With HSE06, we obtain for P substituting for Bi in rhombohedral BiAlO3 in R3c (1 in 8) (remark: doubtful: it includes the strain energy of another functional's geometry) a substitution energy of -0.59 eV.